MgTiO3 (R-3): theory against experiment

### Lattice thermal conductivity at 300 K
| source | value | notes |
|---|---|---|
| experiment | 6.7 W/(m K) | thermal conductivity, ceramic, 298 K, 1.7% porosity |
| experiment | 7.53 W/(m K) | thermal conductivity, commercial dielectric ceramic grade |
| Boltzmann equation in PET-MAD, on a structure that the potential relaxed and DFT didn't, by the Boltzmann equation in a learned potential | 12.31 W/(m K) | calculated |